Simulation summary

amorphous gallium-zinc oxide (1:5 Ga:Zn), Zn atom (bonded to 4 O at 1.91 to 2.16 Å) (the higher in coupling of 2 such), defect-free, quenched sample 6 / r2SCAN with semicore states (remark: such values missed their lab check; a learned potential made the glass; the sign means little, as η is near 1) / quadrupole coupling C_Q of ⁶⁷Zn: 31.3 MHz
amorphous indium-zinc oxide (2:1 In:Zn), Zn atom (bonded to 4 O at 1.91 to 2.03 Å), defect-free, quenched sample 6 / LAK on r2SCAN geometries (remark: such values missed their lab check; a learned potential made the glass; the sign means little, as η is near 1) / quadrupole coupling C_Q of ⁶⁷Zn: -17.4 MHz